{"formula": "orthorhombic KMgAsO₄", "sg": "Pna2₁, no. 33", "case": "(010) surface plane", "xc": "r²SCAN", "specific surface energy [J/m^2]": 0.61}
{"formula": "orthorhombic Ac₂HgIn", "sg": "Pmma, no. 51", "xc": "r²SCAN", "mean E_vac for a set of vacancies [eV]": 0.78}
{"formula": "monoclinic CaDy₂Te₄", "sg": "C2/m, no. 12", "xc": "HSE", "remark": "4f levels left out", "computed E_gap [eV]": 1.58}
{"formula": "tetragonal LaAgOSe", "sg": "P4/nmm, no. 129", "xc": "r²SCAN+rVV10", "density ρ [g/cc]": 7.20, "energy above the convex hull of competing phases [meV per atom]": -47, "cohesive energy [eV atom⁻¹]": 5.48}
{"formula": "rhombohedral Fe₃Si₂", "sg": "R-3m, no. 166", "case": "(02-21) surface plane", "xc": "r²SCAN", "specific surface energy [J/m^2]": 1.92}
{"formula": "monoclinic HfZr₄N₆", "sg": "C2/m, no. 12", "xc": "GGA-PBEsol", "magnetization M [μB per atom]": 0.00}
{"formula": "tetragonal Mg₈HgBe₇Te₁₆", "sg": "I-4, no. 82", "case": "(100) surface plane", "xc": "r²SCAN", "specific surface energy [J/m^2]": 0.36}
{"formula": "orthorhombic potassium thioantimonate", "sg": "Cmc2₁, no. 36", "xc": "r²SCAN", "formation enthalpy [eV atom⁻¹]": -1.07}
{"formula": "cubic Ba₄InI₃", "sg": "Pm-3m, no. 221", "xc": "r²SCAN+rVV10", "bulk modulus B [GPa]": 25}
{"formula": "orthorhombic Sc₃HfSi₈", "sg": "Pmm2, no. 25", "xc": "r²SCAN", "G-modulus [GPa]": 82, "Young's modulus E [GPa]": 194}
{"formula": "pyrochlore Lu₂Ru₂O₇", "xc": "r²SCAN", "bulk modulus B [GPa]": 216}
{"formula": "cubic Ca₆ZrO₈", "sg": "Fm-3m, no. 225", "case": "(100) surface plane", "xc": "r²SCAN", "specific surface energy [J/m^2]": 0.83}